DFT (r2SCAN) predicts that (111) cleavage through a layer of substitutional C on Si sites in Si (space group Fd-3m) (1.95 C atoms/nm² (1 per 4 primitive surface cells), charge-neutral supercell, cleaved between atomic layers 2.36 Å apart) (remark: on a k-mesh that may miss the band edges) has a calculated band gap (at a rigid opening of 0.25 Å) of 0.49 eV, a calculated band gap (at a rigid opening of 0.45 Å) of 0.51 eV, a calculated band gap (at a rigid opening of 0.56 Å) of 0.48 eV, a calculated band gap (at a rigid opening of 0.65 Å) of 0.42 eV, a calculated band gap (at a rigid opening of 0.9 Å) of 0.24 eV and a calculated band gap (at a rigid opening of 1.4 Å) of 0.14 eV.